DFT results

pyrochlore bismuth platinate
functional: r²SCAN
theoretical density: 10.79 g/cm3
formation energy with respect to competing phases: 11 meV/atom
cohesive energy: 4.23 eV/atom